Comparing methods with experiment: density

CsGdHgSe3 (Cmcm)
- measured: 6.405 g/cm³ (orthorhombic, 153 K, calculated from X-ray cell)
- calculated, r2SCAN+rVV10: 6.45 g/cm³

K2S2O7 (C2/c)
- measured: 2.512 g/cm³ (monoclinic)
- calculated, r2SCAN+rVV10: 2.67 g/cm³
- calculated, DFT (r2SCAN): 2.58 g/cm³

Tl2Cr2O7 (P-1)
- measured: 5.5 g/cm³
- calculated, r2SCAN+rVV10: 5.92 g/cm³
- calculated, DFT (r2SCAN): 5.62 g/cm³

kochkarite (PbBi4Te7)
- measured: 7.89 g/cm³ (kochkarite, calculated from X-ray cell)
- measured: 7.94 g/cm³ (kochkarite, measured specific gravity, natural mineral)
- measured: 7.91 g/cm³ (trigonal, X-ray density)
- calculated, PBE+D3(BJ): 7.975 g/cm³
- calculated, HSE06+D3: 8.27 g/cm³

NiAs-type PtSn
- measured: 13.18 g/cm³ (niggliite, nickeline group)
- calculated, rev-vdW-DF2: 12.69 g/cm³
- calculated, DFT (r2SCAN): 12.84 g/cm³
- calculated, DFT-PBE: 12.47 g/cm³
- calculated, DFT-PBEsol: 13.01 g/cm³
- calculated, r2SCAN+rVV10: 12.95 g/cm³

avicennite (Tl2O3)
- measured: 9.65 g/cm³ (288 to 298 K, brown form)
- measured: 10.2 g/cm³ (cubic, 298 K)
- calculated, DFT (r2SCAN): 10.18 g/cm³
- calculated, r2SCAN+rVV10: 10.29 g/cm³

ZrW2 (Fd-3m)
- measured: 14.31 g/cm³ (Cu2Mg type)
- calculated, DFT (r2SCAN): 13.71 g/cm³
- calculated, DFT-PBE: 13.58 g/cm³
- calculated, r2SCAN+rVV10: 13.82 g/cm³
- calculated, DFT-PBEsol: 14 g/cm³

α-Na3Hg (P63/mmc)
- measured: 3.56 g/cm³ (α, Na3As type, 307 K, X-ray density from lattice parameters)
- calculated, DFT-PBE: 3.57 g/cm³

ThOSe (P4/nmm)
- measured: 9.61 g/cm³ (PbFCl type, directly measured density)
- measured: 9.49 g/cm³ (PbFCl type, X-ray density, X-ray diffraction)
- calculated, DFT (r2SCAN): 9.42 g/cm³
- calculated, DFT-PBEsol: 9.711 g/cm³
- calculated, r2SCAN+D4: 9.5 g/cm³
- calculated, DFT-PBE: 9.37 g/cm³
- calculated, hybrid DFT (HSE06): 9.54 g/cm³

α-CdSO4
- measured: 4.691 g/cm³ (orthorhombic)
- measured: 4.69 g/cm³ (293 K)
- measured: 4.7 g/cm³ (288 K)
- calculated, DFT-PBE: 4.42 g/cm³
- calculated, hybrid DFT (HSE06): 4.57 g/cm³
- calculated, DFT-PBEsol: 4.703 g/cm³
- calculated, rev-vdW-DF2: 4.67 g/cm³
- calculated, DFT (r2SCAN): 4.71 g/cm³

griceite (LiF)
- measured: 2.64 g/cm³ (single crystal, 295.4 K)
- measured: 2.63 g/cm³ (given as specific gravity)
- measured: 2.635 g/cm³ (cubic, 293 K)
- measured: 2.601 g/cm³ (NaCl type)
- calculated, PBE0: 2.67 g/cm³
- calculated, DFT (r2SCAN): 2.71 g/cm³
- calculated, DFT-PBEsol: 2.686 g/cm³
- calculated, DFT (LDA): 2.88 g/cm³
- calculated, hybrid DFT (HSE06): 2.67 g/cm³

Tb3CuSnSe7 (P63)
- measured: 7.0319 g/cm³ (hexagonal, calculated from lattice parameters)
- calculated, r2SCAN+rVV10: 6.99 g/cm³
- calculated, DFT (r2SCAN): 6.85 g/cm³

NpBr3 (P63/m)
- measured: 6.62 g/cm³ (α, hexagonal)
- measured: 6.61 g/cm³ (α, hexagonal)
- calculated, r2SCAN+rVV10: 6.65 g/cm³
- calculated, r2SCAN+U: 6.42 g/cm³
- calculated, DFT-PBEsol: 6.928 g/cm³

ThCl4 (I41/a)
- measured: 4.64 g/cm³ (tetragonal)
- calculated, DFT (r2SCAN): 4.54 g/cm³
- calculated, r2SCAN+D4: 4.64 g/cm³
- calculated, hybrid DFT (HSE06): 4.475 g/cm³
- calculated, r2SCAN+rVV10: 4.71 g/cm³

P4S10 (P-1)
- measured: 2.03 g/cm³ (given as relative density)
- measured: 2.09 g/cm³ (290 K)
- calculated, r2SCAN+rVV10: 2.11 g/cm³
- calculated, r2SCAN+D4: 2.08 g/cm³

Ag3Sn (Pmmn)
- measured: 9.83 g/cm³ (aged filings)
- measured: 9.93 g/cm³ (Cu3Ti type (oP8))
- calculated, DFT (LDA): 10.46 g/cm³
- calculated, DFT-PBEsol: 10.12 g/cm³